PBE+D3(BJ) predicts that Sb8TeSe4S7 (space group Pm) has a ρ of 5.413 g/cm³, a nearest-neighbor distance averaged over all atoms of 2.598 angstrom, a unit-cell parameter a of 11.06 angstrom, a unit-cell parameter b of 3.916 angstrom, a lattice parameter c of 11.63 angstrom and an interaxial angle β in the conventional cell of 90.08 degrees.
r2SCAN predicts that CuAu-ordered InGaSb2 has a ρ of 5.552 g/cm³, a nearest-neighbor distance averaged over all atoms of 2.719 angstrom, an average distance between In and its 4 nearest neighbours of 2.815 angstrom and an average distance between Ga and its 4 nearest neighbours of 2.688 angstrom.